DFT results

| Compound | Symmetry | System | Functional | Lattice parameter a [Å] | Average distance from the dopant site to its 12 nearest neighbors [Å] | ΔV/V (per-atom volumes) [%] |
|---|---|---|---|---|---|---|
| Rh7Al | Fm-3m | Cu substituting for Rh (next to 2 Al and 10 Rh), 1 in 28 | r2SCAN | 7.579 | 2.678 | -0.365 |